Computed values

CCSD(T)//ωB97X-D3(BJ) predicts that gaseous RhH (name: rhodium monohydride) (remark: not checked against measurements) has a vertical ionization energy of 8.40 eV and an adiabatic ionization energy of 8.39 eV. DD-PBE0 on HSE06 geometries gives Rh_i in diamond cubic Si (charge 0, spin 1/2, about C2v symmetry, nucleus: Rh with 10 Si at 2.41 to 2.89 Å, part of the defect and with the most spin) (remark: sensitive to the k-mesh) a net spin on the atom (in its Voronoi cell) of 0.375 electrons. r2SCAN+rVV10 predicts that a single Mo adatom on one layer of pseudomorphic Ir on Ru(0001) (remark: the added element's arrangement is assumed) has a distance to the nearest Ir atom (at its lowest site) of 2.35 Å, a height above the clean surface's outermost atom (at its lowest site) of 1.77 Å, a Bader charge (at its lowest site) of 0.81 e, a magnitude of its Hirshfeld spin moment (at its lowest site) of 0.00 μB and an energy in the hcp hollow less that in the fcc hollow of -0.277 eV. RPBE on r2SCAN+rVV10 geometries predicts that a wurtzite Al0.67Sc0.33N(0001) film sandwiched between Ti-terminated TiN(111) electrodes under short-circuit conditions (8 cation planes thick, ordered alloy with zigzag chains of the rarer cation, rock-salt TiN strained to fit the film, abrupt single-domain model, with 1/3 N removed for each outermost cation at its top interface) (remark: not checked against measurements; the electrode is strained by up to 5.6%; such voltages were far off in lab checks, mostly with the wrong sign) has a built-in voltage (top electron barrier minus bottom, at zero displacement field) of -0.63 V. RPBE on rescaled r2SCAN geometries gives a free-standing [110] nanowire (d = 1.32 nm) of Ag in Fm-3m (23 atoms per repeat, 300 K, current along the wire) (remark: not checked against measurements) a ballistic conductance (Fermi level shifted by -0.2 eV) of 16.9 G₀, a ballistic conductance (Fermi level shifted by -0.1 eV) of 16.8 G₀, a ballistic conductance (Fermi level shifted by +0.1 eV) of 16.8 G₀ and a ballistic conductance (Fermi level shifted by +0.2 eV) of 16.2 G₀. LAK on r2SCAN geometries gives an O atom (bonded to 2 In, 1 Ga and 1 Zn; 3.91 Å from the defect) at interstitial H (charge +1; as a hydroxyl; nearest metals In at 2.5 Å, In at 2.7 Å, Ga at 2.7 Å, In at 2.8 Å and In at 2.9 Å) in amorphous indium gallium zinc oxide with an atomic ratio of In:Ga:Zn = 10:1:1 (remark: such values missed their lab check; a learned potential made the glass; includes a lasting rearrangement of the glass) a quadrupole coupling C_Q of ¹⁷O of 2.05 MHz. HSE06 predicts that Mg_Si in beta-Si3N4 (net spin 1 μB at charge -1 and 0 μB at charge -2) (remark: from an extrapolated curve; such barriers missed their lab check, and real ones can be far lower) has a classical capture barrier from the configuration-coordinate curves (hole capture at charge -2) of 0.22 eV. transition-state theory on HSE06-D3(BJ)//r2SCAN+rVV10 gives the reaction O-AlMe(OiPr)* + H2O → O-Al(OH)(OiPr)* + CH4 (co-reactant's ligand exchange; following O-H* + AlMe2(OiPr) → O-AlMe(OiPr)* + CH4; the grafted Al is bonded to two O of the surface) on amorphous InGaZnO4 surface bearing 6.9 OH groups per nm² (1.16 nm² cell) (remark: r2SCAN+rVV10 missed its lab check on barriers; one patch of a glass that a learned potential made) a log10 of the rate of crossing the barrier in s⁻¹ (from the gas at 1 Torr, per free site, 100 °C) of -4.5, a log10 of the rate of crossing the barrier in s⁻¹ (from the gas at 1 Torr, per free site, 200 °C) of -3.2, a log10 of the rate of crossing the barrier in s⁻¹ (from the gas at 1 Torr, per free site, 300 °C) of -2.3, a log10 of the rate of crossing the barrier in s⁻¹ (from the gas at 1 Torr, per free site, 400 °C) of -1.6, a log10 of the rate constant of crossing the barrier in s⁻¹ (from the adsorbed state, 100 °C) of -4.4 and a log10 of the rate constant of crossing the barrier in s⁻¹ (from the adsorbed state, 200 °C) of -0.9.